r²SCAN+rVV10 with the RPA's correction run on KAlTe₂ (potassium aluminum telluride) (space group I4/mcm), neutral Al vacancy defect finished: RPA-corrected aluminum vacancy formation energy = 3.73 eV
r²SCAN with the RPA's correction run on α-alumina, neutral Al vacancy defect finished: RPA-corrected aluminum vacancy formation energy = 13.91 eV
r²SCAN with the RPA's correction run on ordered Ga₀.₅Al₀.₅Sb (space group P4̄m2), neutral Al vacancy defect finished: RPA-corrected aluminum vacancy formation energy = 3.38 eV
r²SCAN+rVV10 with the RPA's correction run on YAlC (yttrium aluminum carbide) (space group Cmcm), neutral Al vacancy defect finished: RPA-corrected aluminum vacancy formation energy = 3.39 eV